Calculated properties

Sr7Mn4O15 in P21/c, temperature: 600
functional: Boltzmann equation in r²SCAN+U
remark: without scattering by spins
orientation-averaged phonon thermal conductivity at T = 600 K from r²SCAN+U Boltzmann transport calculations: 1.22 W m⁻¹ K⁻¹
κ_lat along the lowest-conductivity axis (T = 600 K, BTE, r²SCAN+U): 1.08 W m⁻¹ K⁻¹
ratio of κph along the most conductive direction to that along the least conductive (600 K, Boltzmann equation, r²SCAN+U): 1.26